ωB97M-V/SMD//B3LYP-D4 predicts that the aqueous oxidation of the Si-H bond of Si(SiH3)3-H (a cluster model of silicon) by HO2⁻ (4 further explicit waters, etchant at 1 mol/L, multistep oxidation) (remark: this method missed its lab check; probably too high, as this functional overestimates saddles with a long O-O bond) has a Gibbs energy of the second transition state relative to the separated reactants (H-O forms, Si-H breaks and O-O breaks, 25 °C) of 96.7 kJ/mol.